{"formula": "Sc3C2", "sg": "R-3m, rhombohedral", "xc": "r²SCAN+rVV10", "formation energy [eV/atom]": -0.59}
{"formula": "Bi2SnSe4", "sg": "R-3m, rhombohedral", "xc": "vdW-DF3-opt2", "formation energy [eV/atom]": -0.41}
{"formula": "CaTeO3", "sg": "P21", "xc": "HSE06", "formation energy [eV/atom]": -1.97, "observed": "CaTeO3 (phase not stated): formation enthalpy = -1123 kJ/mol"}
{"formula": "kieserite-type CoSeO4·H2O", "xc": "r²SCAN+rVV10", "formation energy [eV/atom]": -1.00}